Calculated properties

With DFT (r2SCAN), we obtain for an O atom (bonded to 2 In and 1 Zn; 2.77 Å from the defect) at an O vacancy holding two H (charge 0; as two H on metals; the missing O was bonded to 1 In, 1 Ga and 1 Zn; nearest metals Ga at 1.7 Å, Zn at 1.8 Å, In at 2.7 Å, Zn at 2.8 Å and In at 3.5 Å) in low-density a-InGaZnO₄ (ρ = 5.24 g/cm³) (remark: not checked against measurements; a learned potential made the glass; with the core hole its sign may differ) an initial-state O 1s binding-energy shift (relative to its element's mean in the defect-free film) of 0.18 eV and an initial-state O 1s binding-energy shift (relative to the same atom without the defect) of 0.17 eV.